According to optB88-vdW//rev-vdW-DF2, HN(CH3)2 adsorbed on Al/Cu-terminated η2-CuAl(001) (axes b < c < a) (remark: the same calculation in rev-vdW-DF2 missed its lab check on binding energies) has a harmonic free energy of adsorption at 10 Pa (200 °C) of -0.15 eV, a harmonic free energy of adsorption at 10 Pa (300 °C) of 0.10 eV and a harmonic free energy of adsorption at 10 Pa (400 °C) of 0.35 eV.
At the r2SCAN+rVV10//rev-vdW-DF2 level, PF3 adsorbed on Ni/Si-terminated NiSi(010) (axes b < a < c) (remark: the same calculation in rev-vdW-DF2 missed its lab check on binding energies) shows a harmonic free energy of adsorption at 10 Pa (200 °C) of -0.07 eV, a harmonic free energy of adsorption at 10 Pa (300 °C) of 0.18 eV and a harmonic free energy of adsorption at 10 Pa (400 °C) of 0.42 eV.
At the rev-vdW-DF2 level, Ni(EtCp)2 adsorbed on Al-terminated NiAl(100) (remark: this method missed its lab check on binding energies) shows a harmonic free energy of adsorption at 10 Pa (200 °C) of -0.78 eV, a harmonic free energy of adsorption at 10 Pa (300 °C) of -0.45 eV and a harmonic free energy of adsorption at 10 Pa (400 °C) of -0.13 eV.
According to rev-vdW-DF2, Al(CH3)I2/D0_23-ZrAl3(110) (Al-terminated) (remark: this method missed its lab check on binding energies; some starts fell apart, so it may be short-lived) has a harmonic free energy of adsorption at 10 Pa (200 °C) of -0.60 eV, a harmonic free energy of adsorption at 10 Pa (300 °C) of -0.31 eV and a harmonic free energy of adsorption at 10 Pa (400 °C) of -0.03 eV.
At the optB88-vdW//rev-vdW-DF2 level, adsorbed SiI2 on the silicon-terminated (210) surface of HfSi (indexed with b < c < a) (remark: the same calculation in rev-vdW-DF2 missed its lab check on binding energies) shows a harmonic free energy of adsorption at 10 Pa (200 °C) of -1.84 eV, a harmonic free energy of adsorption at 10 Pa (300 °C) of -1.58 eV and a harmonic free energy of adsorption at 10 Pa (400 °C) of -1.32 eV.
According to r2SCAN+rVV10//rev-vdW-DF2, CH3C(CH2)OH adsorbed on Al/Ru-terminated RuAl(110) (remark: the same calculation in rev-vdW-DF2 missed its lab check on binding energies; the slab's lower magnetic state isn't used) has a harmonic free energy of adsorption at 10 Pa (200 °C) of -0.25 eV, a harmonic free energy of adsorption at 10 Pa (300 °C) of 0.04 eV and a harmonic free energy of adsorption at 10 Pa (400 °C) of 0.32 eV.
According to r2SCAN+rVV10//rev-vdW-DF2, BF3* on Ir(100) (remark: the same calculation in rev-vdW-DF2 missed its lab check on binding energies) has a harmonic free energy of adsorption at 10 Pa (200 °C) of 0.72 eV, a harmonic free energy of adsorption at 10 Pa (300 °C) of 0.92 eV and a harmonic free energy of adsorption at 10 Pa (400 °C) of 1.12 eV.
According to r2SCAN+rVV10//rev-vdW-DF2, the Rh(C2H4)2(acac) adsorbate on Rh(100) (acac: acetylacetonate) (remark: the same calculation in rev-vdW-DF2 missed its lab check on binding energies) has a harmonic free energy of adsorption at 10 Pa (200 °C) of -2.26 eV, a harmonic free energy of adsorption at 10 Pa (300 °C) of -1.93 eV and a harmonic free energy of adsorption at 10 Pa (400 °C) of -1.60 eV.
According to r2SCAN+rVV10//rev-vdW-DF2, Al(C2H5)2(iPr-amd) adsorbed on Al-terminated Ni2Al3(10-11) (iPr-amd: N,N'-diisopropylacetamidinate) (remark: the same calculation in rev-vdW-DF2 missed its lab check on binding energies; some starts fell apart, so it may be short-lived) has a harmonic free energy of adsorption at 10 Pa (200 °C) of -0.10 eV, a harmonic free energy of adsorption at 10 Pa (300 °C) of 0.28 eV and a harmonic free energy of adsorption at 10 Pa (400 °C) of 0.66 eV.
At the rev-vdW-DF2 level, atomic I adsorbed on Al/Cu-terminated θ-CuAl2(101) (remark: this method missed its lab check on binding energies) shows a harmonic free energy of adsorption at 10 Pa (200 °C) of -1.87 eV, a harmonic free energy of adsorption at 10 Pa (300 °C) of -1.67 eV and a harmonic free energy of adsorption at 10 Pa (400 °C) of -1.46 eV.